Simulation summary

PBEsol gives Ti6Al3CN2 [C2/m] (remark: without LO-TO splitting) a highest-frequency Γ mode without LO–TO splitting of 692 1/cm. r2SCAN gives Ca₃La₂ [R3̄m] (P = 4 GPa) a lowest ω_opt(Γ) (< 0 if imaginary) of 22.22 1/cm. vdW-DF-cx gives LaYGeMoO₈ [I4̄] a formation energy from the elements of -2.8 eV/atom. PBEsol predicts that ordered Rb₀.₅Cs₀.₅Au₂P [I4̄m2] (remark: without LO-TO splitting) has a highest-frequency Γ mode without LO–TO splitting of 459 1/cm. HSE06 predicts that Li2GaScO4 [I-4] has a lowest ω_opt(Γ) (< 0 if imaginary) of 216.3 1/cm. MS-B86bl predicts that Nb2O5 [C2/m] (+3% uniaxial strain along [001], other dimensions held) (remark: doubtful: it relaxed to a cell whose proportions differ from the given one's by over 8%) has an E(ε) − E(0) of 1.196 meV atom⁻¹ and a uniaxial stress (+ tensile, − compressive) of 1.079 GPa. r2SCAN predicts that Ta₄CP [C2/m] has a density of 13.69 g/cm3, an average nearest-neighbor distance ⟨d_NN⟩ of 2.268 Å, a lattice parameter a of 11.46 Å, a b of 3.247 Å, a lattice constant c of 5.720 Å and a cell angle beta (conventional cell) of 119.1 deg. MS2 gives ReMo₂Mn [F4̄3m] (remark: not the ground state) a magnetic moment of 0.5 μB/atom.